Simulation summary

GLLB-SC predicts that ZrHf<sub>2</sub>S<sub>3</sub>Se<sub>3</sub> (space group Cm, no. 8) has a calculated band gap of 1.38 eV.
PBEsol predicts that the (0001) face of Rh<sub>7</sub>Co<sub>2</sub> intermetallic (space group P-31m, no. 162) (12.8 Å thick layer) (remark: not the ground state) has a calculated band gap of 0.00 eV.